DFT results

an unsupported 8-cation-layer (101) slab cleaved from ferroelectric o-ZrO2 (Pca21) (polar c axis, coverage of 1 NH3 per 37 Å² on each face) was studied in one-shot HSE06 on r²SCAN+rVV10 orbitals and geometries (remark: not checked against measurements; includes the effect of the field from its faces' net charge; the bare film is only metastable; it may have no barrier to the lower form; only metastable), where its reaction energy per NH3 taken up by the bare film (negative if exothermic) equals -1.412 eV.
Within r²SCAN+rVV10, an unsupported 8-cation-layer (011) slab cleaved from ferroelectric o-HfO2 (Pca21) (polar c axis, coverage of 3 HF per 37 Å² on each face) (remark: not checked against measurements; includes the effect of the field from its faces' net charge; the bare film is only metastable) is found to have a reaction energy per HF taken up by the bare film (negative if exothermic) of -2.169 eV.
Within r²SCAN on r²SCAN+rVV10 geometries, an unsupported 6-cation-layer (001) slab cleaved from ferroelectric o-Hf0.5Zr0.5O2 (Pca21) (1×2 slab, polar along c, layer-by-layer Hf/Zr ordering, each 53 Å² cell carrying 1 added F⁻ on its positive face and 1 F in place of O on its negative face) (remark: not checked against measurements; includes the effect of the field from its faces' net charge; rough, as the bare film leaves this phase) is found to have an energy change ΔE on adding charges to the faces of the bare film by uptake of HF and loss of H2O (per pair, negative when favoured) of -0.347 eV.